formula	method	remark	result
ScAs(100) (Fm-3m)/TiH2(101) (I4/mmm)	r2SCAN+rVV10	-	W_sep 1.30 J/m2; minimum interfacial distance 2.09 Å; ΔΦ (film relative to the substrate) 0.22 eV
Pnma Sb2Se3(100) on C2/m BiSe2(100)	r2SCAN+rVV10	-	W_sep 0.45 J/m2; minimum interfacial distance 2.90 Å; interfacial dipole energy -0.54 eV
V8N(100) (P42/mnm)/YbPd(110) (Pm-3m)	r2SCAN+rVV10	-	W_sep 3.24 J/m2; minimum interfacial distance 2.58 Å; ΔΦ (film relative to the substrate) 1.67 eV
Rh(001) deposited on LiTaO3(10−10)	r2SCAN+rVV10	this method failed a lab check: a work of adhesion's change between two substrates	W_sep 1.47 J/m2; adhesion work (no more than twice the surface energy of the metal) 1.47 J/m2; contact angle 121 deg
K(110) (Im-3m)/TaC(100) (Fm-3m)	r2SCAN+rVV10	-	W_sep 0.68 J/m2; minimum interfacial distance 2.97 Å; ΔΦ (film relative to the substrate) -1.16 eV
SrF2(110) (Fm-3m)/Sc2Te3(001) (Fddd)	r2SCAN+rVV10	-	W_sep 0.63 J/m2; minimum interfacial distance 1.95 Å; interfacial dipole energy -2.57 eV
V(110) on Ti-ended Ti5Si3(10−11) (Mn5Si3 structure)	r2SCAN+rVV10	-	W_sep 4.28 J/m2; adhesion work (no more than twice the surface energy of the metal) 4.28 J/m2; contact angle 62 deg; interlayer distance at the interface 1.64 Å
Fm-3m Co2MnSi(110) on Cc Ga2Se3(010)	r2SCAN+rVV10	this method failed a lab check: work of separation	W_sep 1.67 J/m2
Ag2O3(010) (Fdd2)/AlP(100) (F-43m)	r2SCAN+rVV10	-	W_sep 7.49 J/m2; minimum interfacial distance 1.55 Å; interfacial dipole energy -0.47 eV
BaTiO3(100) (Amm2)/MnO2(100) (P42/mnm)	r2SCAN+rVV10	-	W_sep 1.90 J/m2; minimum interfacial distance 1.79 Å; interfacial dipole energy -1.82 eV
GeO2(100) (P42/mnm)/GaF3(11-20) (R-3c)	r2SCAN+rVV10	-	W_sep 1.77 J/m2; minimum interfacial distance 1.90 Å; interfacial dipole energy -0.61 eV
ZnGeO3(0001) (R-3)/PbS(111) (Fm-3m)	r2SCAN+rVV10	-	W_sep 0.54 J/m2; minimum interfacial distance 2.33 Å; interfacial dipole energy 0.20 eV
Fm-3m Al(100) on P21/c ZrO2(111)	r2SCAN+rVV10	this method failed a lab check: work of separation	W_sep 1.05 J/m2
Sn(110) (I41/amd)/Bi2In4S9(001) (P21/m)	r2SCAN+rVV10	this method failed a lab check: work of separation	W_sep 0.57 J/m2
WP2(111) (Cmc21)/Y5Ge3(0001) (P63/mcm)	r2SCAN+rVV10	-	W_sep 2.95 J/m2; minimum interfacial distance 2.42 Å; ΔΦ (film relative to the substrate) 2.27 eV
Ni2Si(100) (Pnma)/GdNbO4(010) (C2/c)	r2SCAN+rVV10	this method failed a lab check: work of separation	W_sep 1.35 J/m2
DyH2(110) (Fm-3m)/ScPdSb(110) (F-43m)	r2SCAN+rVV10	this method failed a lab check: work of separation	W_sep 1.51 J/m2
P42/mnm RuO2(110) on Pnma CaSc2O4(001)	r2SCAN+rVV10	this method failed a lab check: work of separation	W_sep 0.98 J/m2
LiBr(100) (Fm-3m)/CdSe(100) (F-43m)	r2SCAN+rVV10	-	W_sep 0.26 J/m2; minimum interfacial distance 2.82 Å; interfacial dipole energy -0.49 eV
Nb3Sn(110) (Pm-3n)/InSb(110) (F-43m)	r2SCAN+rVV10	this method failed a lab check: work of separation	W_sep 2.92 J/m2
Cr(110) deposited on TaC(001)	r2SCAN+rVV10	-	W_sep 3.16 J/m2; adhesion work (no more than twice the surface energy of the metal) 3.16 J/m2; contact angle 89 deg; interlayer distance at the interface 1.76 Å
KCuO2(010) (Cmcm)/GeTe(100) (Fm-3m)	r2SCAN+rVV10	-	W_sep 0.20 J/m2; minimum interfacial distance 3.47 Å; interfacial dipole energy -1.03 eV
YSi2(11-20) (P6/mmm)/Mg3Sb2(10-11) (P-3m1)	r2SCAN+rVV10	this method failed a lab check: work of separation	W_sep 0.76 J/m2
MgF2(110) (P42/mnm)/NaRhO2(10-14) (R-3m)	r2SCAN+rVV10	-	W_sep 1.00 J/m2; minimum interfacial distance 2.11 Å; interfacial dipole energy 1.35 eV
Nb2GaC(0001) (P63/mmc)/Hf(0001) (P63/mmc)	r2SCAN+rVV10	-	W_sep 4.65 J/m2; minimum interfacial distance 3.08 Å; ΔΦ (film relative to the substrate) 0.12 eV
Ru(0001) deposited on Pd2Si(0001)	r2SCAN+rVV10	-	W_sep 3.67 J/m2; adhesion work (no more than twice the surface energy of the metal) 3.67 J/m2; contact angle 82 deg; interlayer distance at the interface 1.90 Å
Zr2InN(0001) (P63/mmc)/GdScO3(110) (Pnma)	r2SCAN+rVV10	this method failed a lab check: work of separation	W_sep 2.51 J/m2
Hf(0001) on HfO2(001) (baddeleyite structure)	r2SCAN+rVV10	this method failed a lab check: a work of adhesion's change between two substrates	W_sep 2.66 J/m2; adhesion work (no more than twice the surface energy of the metal) 2.66 J/m2; contact angle 77 deg
R-3m B(10-11) on P-3m1 MgBe2N2(0001)	r2SCAN+rVV10	-	W_sep 1.64 J/m2; minimum interfacial distance 1.61 Å; interfacial dipole energy 2.80 eV
Pd(001) deposited on YTaO4(010)	r2SCAN+rVV10	this method failed a lab check: a work of adhesion's change between two substrates	W_sep 0.92 J/m2; adhesion work (no more than twice the surface energy of the metal) 0.92 J/m2; contact angle 124 deg
NaI(110) (Fm-3m)/Ca2Sn(100) (Pnma)	r2SCAN+rVV10	-	W_sep 0.54 J/m2; minimum interfacial distance 3.08 Å; interfacial dipole energy 0.44 eV
LaZn5(0001) (P6/mmm)/LaZn(111) (Pm-3m)	r2SCAN+rVV10	-	W_sep 2.78 J/m2; minimum interfacial distance 2.64 Å; ΔΦ (film relative to the substrate) 2.30 eV